Computed values

Compound & Symmetry & Case & Method & Remark & Result & experiment \\
\hline
CrO$_{12}$W$_3$ & Cm & at 5 gigapascals & hybrid DFT (HSE06) & - & theoretical smallest direct gap 2.219 eV & - \\
CuHfInPd & F$\bar{4}$3m & - & DFT (r2SCAN) & - & elastic stiffness c44 78.35 GPa; Poisson's ratio (Voigt–Reuss–Hill average) 0.368; polycrystalline longitudinal sound velocity 4.286 km s⁻¹; speed of sound (shear waves, polycrystal) 1.958 km s⁻¹; elastic Debye temperature θ$_D$ 256.6 K & - \\
Co8Fe4Si3Ge & Pm-3m & - & DFT-PBEsol & - & heat of formation -0.35 eV/atom & - \\
Co4N & Pm-3m & +0.75% biaxial strain in the (001) plane & DFT (r2SCAN) & - & total magnetic moment per atom 1.35 μB per atom & - \\
Au$_{12}$FeIn$_3$ & P4/mmm & - & MACE-MPA-0 (machine-learned potential) & - & heat of formation -0.03 eV/atom & - \\
LuIrSi3 & I4mm & - & DFT-PBEsol & - & volume 16.5 Å^3/atom & - \\
CuNi$_5$Sb$_2$ & R3m & R3m-ordered, unlike-pair fraction 75% & optPBE-vdW & doubtful: it includes the strain energy of another functional's geometry & ΔE relative to the R$\bar{3}$m ordered structure (100% unlike pairs) 46.68 meV per atom & - \\
O$_4$PtTi & P2/m & - & SCAN+rVV10 & - & E − E(Imm2) -10.46 meV per atom & - \\
VSn4Te10 & P-3m1 & - & r2SCAN+D3(BJ) & doubtful: it relaxed to a cell whose proportions differ from the given one's by over 8% & volume 31.1 Å^3/atom & - \\
CoFe$_2$Mn$_3$ & P2/m & at 8 gigapascals & hybrid DFT (HSE06) & - & theoretical band gap 0.00 eV & - \\
HfN$_6$Sc$_5$ & C2/m & - & SCAN & doubtful: it includes the strain energy of another functional's geometry & heat of formation -2.25 eV/atom & - \\
MgMn$_6$Se$_5$Te$_2$ & R3m & - & PET-OMat-S (machine-learned potential) & - & bulk modulus K 42 GPa & - \\
FePt$_3$ & R$\bar{3}$m & at the lattice parameters of MoPt$_3$ & r2SCAN+rVV10 & - & total magnetic moment per atom 1.02 μB per atom & unstrained FePt3 (disordered fcc, Fm-3m): saturation moment per atom 1 μB (disordered by cold working, low temperature) \\
LaO$_8$RuSr$_3$Zn & Amm2 & -0.8% (100) biaxial strain & DFT-PBEsol & - & volume 13.5 Å^3/atom & - \\
AlCuHg$_2$Te$_4$ & Pmn2$_1$ & - & DFT (r2SCAN) & - & volume 31.2 Å^3/atom & - \\
FePSe$_4$ & C2/m & - & hybrid DFT (HSE06) & - & largest atomic spin magnetic moment 1.396 μB & - \\
BHfZr & P2$_1$/m & P21/m-ordered, unlike-pair fraction 54% & DFT (r2SCAN) & - & volumetric mass density 9.374 g/cc; average nearest-neighbour interatomic distance 2.482 angstrom; length of lattice vector a 5.520 angstrom; length of lattice vector b 3.181 angstrom; lattice parameter c 11.47 angstrom; β (conventional cell) 99.16 ° & - \\
PdSiS2Se & C2/m & - & hybrid DFT (HSE06) & - & theoretical band gap 2.18 eV & - \\
RhSn4 & P3121 & at 1.5 GPa & hybrid DFT (HSE06) & - & theoretical band gap 0.00 eV & - \\
Ga2Sn4BiAs & P1 & - & DFT-PBEsol & - & heat of formation 0.04 eV/atom & - \\
Se$_3$Sn$_2$ & R$\bar{3}$m & - & RPA@r2SCAN & - & heat of formation -0.39 eV/atom & - \\
rhombohedral Al$_4$C$_3$ & - & - & SevenNet-0 (machine-learned potential) & - & bulk modulus K 158 GPa & bulk modulus 233 GPa \\
GaLa$_3$O$_9$Y$_2$ & P3m1 & - & MACE-MPA-0+D3(BJ) (machine-learned potential) & - & heat of formation -3.28 eV/atom & - \\
F$_2$KO$_8$RbSe$_2$ & P1 & -2% (010) biaxial strain & DFT (r2SCAN) & - & E(ε) − E(0) 2.422 meV per atom; average in-plane stress (σ$_{xx}$ + σ$_{yy}$)/2 (tensile > 0) -0.926 GPa & - \\